With GGA-PBE, we obtain for a neutral W-on-Mo antisite in ordered W$_{0.5}$Mo$_{0.5}$GeSi [Amm2] (cell size N$_{atoms}$ = 36) an average DOS within approximately ±0.4 eV of the Fermi level of 0.203 states/eV per atom.

Calculations on a (10-10) film of Sc2VN3 (about 8 Å thick ({211} on the underlying cubic axes), with In for the outermost Sc) with HSE06+D3(BJ)-ATM yield a total magnetic moment per atom of 0.1 μB per atom.

With r²SCAN, we obtain for Ti at the vanadium position in VW [Cmmm] (25% Ti-doped) an average DOS within approximately ±0.4 eV of the Fermi level of 1.015 states/eV per atom.

With GGA-PBE, we obtain for a TiGeSi(100) slab [Fdd2] (thickness t = 4.9 Å) a mean NN distance of 2.381 Å, a film thickness (nucleus to nucleus) of 3.359 Å and a min. internuclear distance of 2.315 Å.

With PET-MAD-S 1.6+D3(BJ) (machine-learned potential), we obtain for ordered In$_{0.5}$Ga$_{0.5}$Se [R3m] an E$_{form}$ of -0.7 eV/atom.

With revPBE, we obtain for a (111) thin film of Ir$_{2}$P (around 10 angstroms thick, outermost iridium swapped out for ruthenium) a WF of 4.4 eV.

With LDA, we obtain for CuGaO$_{2}$ [R3m] (remark: doubtful: it includes the strain energy of another functional's geometry) an E$_{form}$ of -1.3 eV/atom.

With MACE-MPA-0 (machine-learned potential), we obtain for the (100) surface of RuB2 [Pmmn] (4.3 Å film) a surface energy per unit area of 2.4 J/m².

With GGA-PBE, we obtain for the (110) surface of FePt2Ni [P4/mmm] (5.8 Å film) a total magnetic moment per atom of 1.2 μB per atom.

With r2SCAN+rVV10, we obtain for NbWS$_{2}$Te$_{2}$ [P$\bar{6}$m2] an average DOS within approximately ±0.4 eV of the Fermi level of 0.504 states/eV per atom.

With RPBE, we obtain for Cl at the Se position (next to 1 Hf and 2 Ta) in a sheet of HfTaSe$_{4}$ (biaxial strain ε$_{∥}$ = -3%, Cl doping level 12.5%) an average DOS within approximately ±0.4 eV of the Fermi level of 0.382 states/eV per atom.

With revPBE+D3(BJ), we obtain for a sheet of beta-PbO [Pbcm] (2 layers) an electron affinity (EA) of 2.3 eV.

With MACE-MPA-0+D3(BJ) (machine-learned potential), we obtain for ordered Sn$_{0.75}$Ge$_{0.25}$O$_{2}$ [I$\bar{4}$2m] an E$_{form}$ of -1.8 eV/atom.

Calculations on ordered In$_{0.25}$Ga$_{0.25}$Al$_{0.5}$N [Pm] with GGA-PBE yield a theoretical band-gap energy of 1.4 eV.

With GGA-PBEsol, we obtain for Cl at the O position (4-fold site) in SrSnO$_{3}$ [Imma] (16.7% Cl-doped) an a of 6.365 Å, a b-axis lattice constant of 8.143 Å, a cell parameter along the c axis of 6.129 Å, a mean distance between the dopant and its 2 nearest neighbours of 2.677 Å and a change in average atomic volume of 18.55 %.

With HSE03, we obtain for Ba$_{3}$Zr$_{2}$O$_{7}$ [I4/mmm] a theoretical largest E$_{g}$ near the Fermi energy of 4.439 eV and a theoretical ε(lowest unoccupied) − ε(highest occupied) of 4.439 eV.